Computed values

A C atom (in a molecule with no bond to the surface; bonded to H, O and C) of intact adsorbed butanal on OH-terminated amorphous SiO₂ (4.1 OH nm⁻²) (surface concentration Γ = 0.69 nm⁻²) was studied in r2SCAN+rVV10 (remark: one small patch, and a learned potential made the glass; the surface is metastable, as it has a lower form; at best metastable, as a reacted form is lower), where its bond length C-H equals 1.11 Å, its bond length C-O equals 1.22 Å, its bond length C-C equals 1.48 Å and its height above the adsorbate-free surface's top heavy atom equals -0.6 Å.